With r2SCAN+U, we obtain for K$_2$CoF$_4$ (C2/m, #12) a linear pressure coefficient of E$_g$ of -12.9 meV/GPa, a computed band-gap deformation potential dE_g/d ln V of 0.69 eV, a computed direct-gap volume deformation potential a$_V$ of 0.66 eV, a relative change in magnetic moment per unit volumetric strain, (dM/M)/(dV/V) of 0.04 and a modulus of hydrostatic compression of 53.3 GPa.